First-principles data

- rhombohedral Al2CTe [R3m], -3% uniaxial strain along [1-100]: SevenNet-l3i5 (machine-learned potential) cell volume per atom 18.3 Å³/atom
- tetragonal Bi2LaLiO7 [I-4m2]: LDA (remark: doubtful) electronic density of states near the Fermi level (within about 0.4 eV) 0.115 states/eV per atom
- YRu3Si2 [P6/mmm], -1.5% biaxial strain in the (11-20) plane: LDA electronic density of states near the Fermi level (within about 0.2 eV) 0.869 states/eV per atom, E_strained − E_unstrained 7.331 meV/atom, ⟨σ∥⟩ (tension positive) -5.485 GPa
- tetragonal VHfN2 [P4/mmm], spins ferromagnetic: WC (remark: doubtful: it includes the strain energy of another functional's geometry) ΔEf -1.47 eV/atom
- tetragonal Ni3Co3Cu2 [P-4m2]: PET-OMat-S (machine-learned potential) elastic stiffness constant C44 112.5 GPa
- rhombohedral ordered MgGe0.5Si0.5O3 [R3], +2% biaxial strain in the (0001) plane, other dimensions held: PBEsol ⟨σ∥⟩ (tension positive) 9.836 GPa
- ThCr2Si2-type Co2LaP2, +3% biaxial strain in the (110) plane: SevenNet-l3i5 (machine-learned potential) cell volume per atom 16.5 Å³/atom
- tetragonal CuW [P4/mmm]: SevenNet-l3i5 (machine-learned potential) cell volume per atom 14.1 Å³/atom